First-principles data

r²SCAN+rVV10 predicts that the reaction BH3(g) → BH2* + H* (dissociative adsorption) at two neighbouring top atoms (bare Si and bare Si) on otherwise hydrogen-terminated Si(111) surface (1.15 nm² cell) has a B-Si bond length of the newly formed bond in the product of 1.97 Å and a H-Si bond length of the newly formed bond in the product of 1.49 Å. r²SCAN+rVV10 predicts that the reaction BH3(g) → BH2* + H* (dissociative adsorption) at the two atoms of one dimer (bare Si and bare Si) on clean Si(001)-2x1, one Ge in the nearest non-bonded like site of the top layer (2.36 nm² cell) has a B-Si bond length of the newly formed bond in the product of 1.94 Å and a H-Si bond length of the newly formed bond in the product of 1.50 Å.